First-principles data

Compound, Space group, Case, Theory, Remark, Result
β-KSiH3, Pnma, "neutral H interstitial, 40-atom cell", evGW0@r2SCAN, -, computed largest gap near EF 2.129 eV; computed E_LUMO − E_HOMO 2.129 eV
Mg-Zn-Al compound MgZn₂Al₂, I4/mmm, "(100) surface, 9.7 Å film", TM, -, work function Φ 4.2 eV
Ca₂IrCuN (calcium iridium copper nitride), P4/mmm, "neutral vacancy on the nitrogen sublattice, 30-atom cell", DFT-r2SCAN, -, mean radial displacement of the defect's first coordination shell (positive outward) -0.150 Å; maximum host-atom displacement 0.150 Å
Hf-Zr-Sn compound HfZrSn, Pnma, -, DFT-HSE06, doubtful: it includes the strain energy of another functional's geometry, formation energy from the elements -0.5 eV/atom